Calculated properties

Compound & System & Theory & Remark & Result \\
\hline
bare GaN (10$\bar{1}$0) substrate & C atom (bonded to 3 H and C; one of 2 alike) of intact adsorbed acetylacetone (enol), coverage 1.01 per nm² & r2SCAN on r2SCAN+rVV10 geometries & at best metastable, as a reacted form is lower & initial-state Bader charge of C (no core hole) -0.02 e; Bader charge of C with the core hole (hole charge included) -1.12 e; Bader electrons gained by the adsorbate upon core-hole creation (overestimates the charge transfer) 0.24; initial-state C 1s CLS range over like atoms (max − min) 0.16 eV \\
bare (10$\bar{1}$0)-oriented β-Si$_3$N$_4$ surface & C atom (bonded to 3 H and C) of intact adsorbed EtOH, coverage 0.76 per nm² & r2SCAN on r2SCAN+rVV10 geometries & a bond of the surface opens & initial-state Bader charge of C (no core hole) 0.00 e; Bader charge of C with the core hole (hole charge included) -1.09 e; Bader electrons gained by the adsorbate upon core-hole creation (overestimates the charge transfer) 0.10 \\
α-cristobalite SiO2(101) with 4.9 single silanols per nm² & C atom (in a molecule with no bond to the surface; bonded to 3 H and N; one of 4 alike) of intact adsorbed SiH2(NMe2)2, coverage 0.61 per nm² & r2SCAN on r2SCAN+rVV10 geometries & - & initial-state Bader charge of C (no core hole) 0.32 e; Bader charge of C with the core hole (hole charge included) -0.77 e; Bader electrons gained by the adsorbate upon core-hole creation (overestimates the charge transfer) 0.06; initial-state C 1s CLS range over like atoms (max − min) 0.18 eV \\
bare Ru(0001) surface & C atom (bonded to 3 H and C) of intact adsorbed Si(nPr)(OMe)3, coverage 0.63 per nm² & r2SCAN on r2SCAN+rVV10 geometries & - & initial-state Bader charge of C (no core hole) 0.00 e; Bader charge of C with the core hole (hole charge included) -1.11 e; Bader electrons gained by the adsorbate upon core-hole creation (overestimates the charge transfer) 0.30 \\